Q: What does r²SCAN+rVV10 give for hydroxylated bixbyite Y₂O₃(111) (3.1 bridging OH/nm²) after adsorption of 3.1 HCl/nm² (1.94 nm² supercell) (remark: a rebuilt layer, which a real surface needn't reach; from a provisional projection)?
A: The arithmetic mean of the Cl-Y ICOHP over added Cl atoms bonded to 3 Y is -2.02 eV and the ICOBI_avg (Cl–Y) for added Cl with 3 Cl–Y bonds is 0.29.